{"formula": "GePtO4", "sg": "I41md, #109", "xc": "TM", "directionally averaged hole effective mass (harmonic mean) [m_0]": 1.848}
{"formula": "CdMnSSe", "sg": "Pmm2, #25", "case": "AFM, alternating (110) planes", "xc": "revPBE0", "max. atomic spin moment m_s [Bohr magnetons]": 4.383}
{"formula": "Y2Mn3CoSi4", "sg": "P-4m2", "xc": "DFT-r2SCAN", "mean atomic volume [Å3/atom]": 16}
{"formula": "cubic double perovskite Ba2ZnWO6", "xc": "DFT-r2SCAN", "median of the energy distribution of optical transitions [eV]": 8.430}
{"formula": "SnGeS2Se2", "sg": "Cm", "case": "-1% biaxial strain in the (100) plane", "xc": "HSE06+D3", "mean atomic volume [Å3/atom]": 23}
{"formula": "Ge4Si7C", "sg": "P3m1", "case": "+1.5% biaxial strain in the (0001) plane, other dimensions held", "xc": "DFT-HSE06", "calculated bandgap [eV]": 0.0}
{"formula": "In2Si2O7", "sg": "Fd-3m, #227", "xc": "RS-DDH", "calculated minimum direct energy gap [eV]": 4.912}
{"formula": "NiCu", "sg": "Pm-3m", "xc": "mBEEF", "formation energy per atom [eV per atom]": 0.1}
{"formula": "SrNiCuZn", "sg": "R3m", "xc": "MACE-MPA-0 (machine-learned potential)", "incompressibility [GPa]": 47}
{"formula": "InGeTe3", "sg": "P-31m, #162", "case": "-0.5% isotropic strain within the (0001) plane", "xc": "DFT (LDA)", "calculated minimum direct energy gap [eV]": 0.520}
{"formula": "NbPt3", "sg": "P21/m", "case": "at 15 GPa", "xc": "revTPSS", "calculated bandgap [eV]": 0.0}
{"formula": "ScNbRu", "sg": "Pmmm", "xc": "DFT-PBEsol", "formation energy per atom [eV per atom]": -0.3}
{"formula": "wurtzite-stannite MgCu2SiSe4", "case": "ε_[010] = +0.5%, uniaxial", "xc": "DFT-PBEsol", "directionally averaged hole effective mass (harmonic mean) [m_0]": 0.379, "energy relative to the unstrained structure [meV/atom]": 0.097, "σ (uniaxial, tension positive) [GPa]": 0.315}
{"formula": "WSnS4", "sg": "Pmmn, #59", "xc": "MACE-MPA-0 (machine-learned potential)", "remark": "doubtful: it includes the strain energy of another functional's geometry", "formation energy per atom [eV per atom]": -0.3}
{"formula": "TiCo2PtAl2", "sg": "Amm2, #38", "xc": "EAM (force field)", "remark": "doubtful: it relaxed to a cell whose proportions differ from the given one's by over 8%", "mean atomic volume [Å3/atom]": 14}
{"formula": "C4H10Cl2N10Zn", "sg": "C2/c, #15", "case": "under an applied pressure of 12 GPa", "xc": "DFT-HSE06", "electron band mass [m_0]": 3.71}